- C12H28N6NiO6 (P-1): r2SCAN+rVV10 bulk modulus B 17 GPa
- YAu2InGa (P4/nmm): DFT (r2SCAN) bulk modulus B 100 GPa